First-principles data

crystal, symmetry, functional, energy of mixing from InGaZnO4 and InAlZnO4 in the R3m structure [meV/atom]
In3Al2GaZn3O12, "Cm, no. 8", DFT (PBEsol), -1.451